Simulation summary

- WSi$_2$ (tungsten disilicide) (I4/mmm), vacancy-assisted silver migration, substitutional on the W site, paired with V_W: r²SCAN μ(Ag) at the transition state 0.0 Bohr magnetons, relaxation volume at the saddle point 14.4 Å^3, shortest Ag-Si interatomic distance at the saddle point 2.57 angstrom, shortest Ag-W interatomic distance at the saddle point 3.16 angstrom